{"compound": "ScRuSb", "space_group": "Pnma", "method": "r2SCAN+rVV10", "volume [Å3/atom]": 19}